formula & space group & system & method & mean distance to the closest neighbouring atom [angstrom] & film thickness measured between the outermost atomic centers [angstrom] & shortest nearest-neighbor distance [angstrom] \\
\hline
monoclinic Ba2CoN2(0 1 0) surface & C2/m & 5.6 Å thick film & GGA-PBEsol & 2.085 & 3.080 & 1.775 \\